First-principles data

1. reaction HfCpNCl2* + H* → HfCpNCl* + HCl* on Hf/N-terminated HfN(100): harmonic transition-state theory on optB88-vdW//rev-vdW-DF2 (remark: the same calculation in rev-vdW-DF2 missed its lab check on barriers; freeing the products takes more than this barrier; only an estimate, as no saddle converged; a reactant or product has no intact minimum) log10 of the forward rate constant in s⁻¹ (200 °C, per site at unit coverages) -11.4, log10 of the forward rate constant in s⁻¹ (300 °C, per site at unit coverages) -7.2, log10 of the forward rate constant in s⁻¹ (400 °C, per site at unit coverages) -4.3
2. elementary step Ta(CH$_3$)(NH)Cl$_2$(ad) → Ta(CH$_3$)Cl$_2$(ad) + NH(ad) on ε-TaN(10-11) terminated by N atoms: harmonic transition-state theory on r2SCAN+rVV10//rev-vdW-DF2 (remark: the same calculation in rev-vdW-DF2 missed its lab check on barriers; the saddle has no imaginary mode on a rigid slab; the barrier may be far too high, as the path may not begin at the reactant's lowest pose) log10 of the forward rate constant in s⁻¹ (200 °C) 4.1, log10 of the forward rate constant in s⁻¹ (300 °C) 5.5, log10 of the forward rate constant in s⁻¹ (400 °C) 6.5, log10 of the backward rate constant in s⁻¹ (300 °C, per site at unit coverages) 5.1
3. RhCl(CO)$_2$* + H* → Rh(CO)$_2$* + HCl* on Rh(211) predosed to 11.2 H per nm², in-plane cell area 1.07 nm²: harmonic transition-state theory on r2SCAN+rVV10//rev-vdW-DF2 (remark: the same calculation in rev-vdW-DF2 missed its lab check on clean surfaces' barriers; the barrier may be too low, as DFT didn't follow the whole path; DFT didn't follow the whole path; the slab's lower magnetic state isn't used; may be too fast, as any rise to the separated fragments isn't counted) log10 of the forward rate constant in s⁻¹ (200 °C, per site at unit coverages) -1.9, log10 of the forward rate constant in s⁻¹ (300 °C, per site at unit coverages) 1.1, log10 of the forward rate constant in s⁻¹ (400 °C, per site at unit coverages) 3.2
4. surface reaction Al(CH$_3$)$_2$* + ZrBr$_4$* → Al(CH$_3$)$_2$Br* + ZrBr$_3$* on an Al-terminated (110) slab of D0_23 ZrAl$_3$: harmonic transition-state theory on rev-vdW-DF2 (remark: this method missed its lab check on barriers) log10 of the forward rate constant in s⁻¹ (200 °C, per site at unit coverages) 5.7, log10 of the forward rate constant in s⁻¹ (300 °C, per site at unit coverages) 6.8, log10 of the forward rate constant in s⁻¹ (400 °C, per site at unit coverages) 7.6, log10 of the backward rate constant in s⁻¹ (300 °C, per site at unit coverages) 9.7
5. the reaction SiH3CH3* → CH3* + SiH3* on Si-terminated Mo3Si(110) precovered with 3.7 N(CH3)2 per nm², 1.35 nm² cell: harmonic transition-state theory on rev-vdW-DF2 (remark: this method missed its lab check on clean surfaces' barriers; the layer rearranges into a higher form than its reference, and a lower one may exist; the search may have missed a lower arrangement of the layer) log10 of the forward rate constant in s⁻¹ (200 °C) 0.0, log10 of the forward rate constant in s⁻¹ (300 °C) 2.2, log10 of the forward rate constant in s⁻¹ (400 °C) 3.7, log10 of the backward rate constant in s⁻¹ (300 °C, per site at unit coverages) 8.7, log10 of the reaction probability per collision from the gas (300 °C, if the layer doesn't block it) -6.3
6. *MoOCl$_4$ + *SiCl$_3$ → *MoOCl$_3$ + *SiCl$_4$ on Si-terminated Mo$_5$Si$_3$(110): harmonic transition-state theory on optB88-vdW//rev-vdW-DF2 (remark: the same calculation in rev-vdW-DF2 missed its lab check on barriers; the barrier may be too low, as DFT didn't follow the whole path; a much lower path may exist) log10 of the forward rate constant in s⁻¹ (200 °C, per site at unit coverages) -0.3, log10 of the forward rate constant in s⁻¹ (300 °C, per site at unit coverages) 1.9, log10 of the forward rate constant in s⁻¹ (400 °C, per site at unit coverages) 3.5
7. the reaction Ni(acac)* → Ni* + acac* on Ni/Si-terminated NiSi(010) (axes b < a < c), acac: acetylacetonate: harmonic transition-state theory on rev-vdW-DF2 (remark: this method missed its lab check on barriers; the surface itself rearranges; no saddle was found on the path) log10 of the forward rate constant in s⁻¹ (200 °C) 6.9, log10 of the forward rate constant in s⁻¹ (300 °C) 8.2, log10 of the forward rate constant in s⁻¹ (400 °C) 9.2, log10 of the backward rate constant in s⁻¹ (300 °C, per site at unit coverages) -3.4
8. the reaction SiCl2SiCl3* → SiCl3* + SiCl2* on Si/Ti-terminated Ti5Si3(0001): harmonic transition-state theory on optB88-vdW//rev-vdW-DF2 (remark: the same calculation in rev-vdW-DF2 missed its lab check on barriers; the program warned about an electronic state) log10 of the forward rate constant in s⁻¹ (200 °C) 8.4, log10 of the forward rate constant in s⁻¹ (300 °C) 9.1, log10 of the forward rate constant in s⁻¹ (400 °C) 9.6, log10 of the backward rate constant in s⁻¹ (300 °C, per site at unit coverages) -8.0